DFT results

compound; symmetry; system; functional; remark; result
Si (silicon); -; complex of a substitutional Ga impurity and a substitutional Ga impurity (Ga_Si–Ga_Si), charge -1, spin 1/2, about D3d symmetry, nucleus: Si with 4 Si at 2.35 to 2.36 Å, 5.87 Å from the atom with the most spin, mean of 6 alike; r²SCAN on HSE06 geometries; -; N↑ − N↓ in the atom's Voronoi cell 0.013 electrons
monoclinic hafnium oxide; -; Co dopant on a Hf site (Co_Hf), charge 0, spin 5/2, about C1 symmetry, nucleus: Co with 6 O at 1.85 to 2.14 Å, part of the defect and with the most spin; r²SCAN on HSE06 geometries; a lower, rearranged state exists; N↑ − N↓ in the atom's Voronoi cell 3.109 electrons
4H-silicon carbide; -; complex of an O dopant on a C site and a missing Si atom (O_C–v_Si), 4H polytype, charge -1, spin 1/2, on the hexagonal site of C and the quasi-cubic site of Si, about C1 symmetry, nucleus: Si with 4 C at 1.83 to 1.91 Å, 1.83 Å from the atom with the most spin; DD-PBE0 on HSE06 geometries; -; N↑ − N↓ in the atom's Voronoi cell 0.005 electrons
β-silicon nitride; -; Zn dopant on a Si site (Zn_Si), charge 0, spin 1, about Cs symmetry, nucleus: Si with 4 N at 1.72 to 1.75 Å, 1.75 Å from the atom with the most spin, mean of 2 alike; DFT-HSE06; -; "N↑ − N↓ in the atom's Voronoi cell 0.003 electrons; s-orbital spin population in the atom's PAW sphere -0.003 electrons; PAW-sphere p spin population of the atom -0.007 electrons; d-orbital spin population in the atom's PAW sphere 0.007 electrons"
InGaZnO4 (IGZO); P2/m, #10; complex of a Mg dopant on a Zn site and a F interstitial defect (Mg_Zn–F_i), Ga and Zn ordered in rows, charge 0, spin 1/2, about C1 symmetry, nucleus: Ga with 5 O at 1.88 to 2.12 Å, 3.55 Å from the atom with the most spin; DFT-HSE06; a lower, rearranged state exists; "N↑ − N↓ in the atom's Voronoi cell 0.001 electrons; s-orbital spin population in the atom's PAW sphere -0.002 electrons; d-orbital spin population in the atom's PAW sphere 0.003 electrons"
α-quartz silica; -; complex of a Mg dopant on a Si site and a N dopant on an O site (Mg_Si–N_O), charge +1, spin 1, about C1 symmetry, nucleus: Si with 3 O at 1.59 to 1.60 Å and 1 N at 1.93 Å, 1.93 Å from the atom with the most spin; DFT-HSE06; -; "N↑ − N↓ in the atom's Voronoi cell 0.038 electrons; s-orbital spin population in the atom's PAW sphere 0.004 electrons; PAW-sphere p spin population of the atom 0.007 electrons; d-orbital spin population in the atom's PAW sphere 0.008 electrons"
wurtzite GaN; P63mc; P on N's site next to a vacancy of N, charge 0, spin 1/2, about Cs symmetry, nucleus: P with 4 Ga at 2.21 to 2.26 Å, part of the defect, 3.57 Å from the atom with the most spin; PBEsol on HSE06 geometries; -; N↑ − N↓ in the atom's Voronoi cell -0.002 electrons
sinoite (disilicon dinitride oxide); -; complex of a missing N atom and a missing Si atom (v_N–v_Si), charge +1, spin 1, about C1 symmetry, nucleus: Si with 1 O at 1.61 Å and 3 N at 1.70 to 1.95 Å, 6.61 Å from the atom with the most spin; r²SCAN on HSE06 geometries; -; N↑ − N↓ in the atom's Voronoi cell 0.011 electrons
monoclinic ZrO2; P21/c; Ti on Zr's site, charge -2, spin 1, about C1 symmetry, nucleus: Ti with 7 O at 2.15 to 2.35 Å, part of the defect and with the most spin; PBEsol on HSE06 geometries; -; N↑ − N↓ in the atom's Voronoi cell 1.301 electrons
diamond-cubic Ge; Fd-3m; N on Ge's site, at the measured lattice, charge 0, spin 1/2, about C3v symmetry, nucleus: Ge with 4 Ge at 2.45 to 2.47 Å, 6.35 Å from the atom with the most spin, mean of 6 alike; DD-PBE0 on HSE06 geometries; "probably depends on the cell's size; sensitive to the k-mesh"; N↑ − N↓ in the atom's Voronoi cell 0.010 electrons
HfSiO4 (hafnium silicate); I4_1/amd, #141; missing Hf atom (v_Hf), charge +2, spin 1, about C2 symmetry, nucleus: Hf with 8 O at 2.11 to 2.29 Å, 4.23 Å from the atom with the most spin, mean of 2 alike; DD-PBE0 on HSE06 geometries; the state is in doubt; N↑ − N↓ in the atom's Voronoi cell 0.000 electrons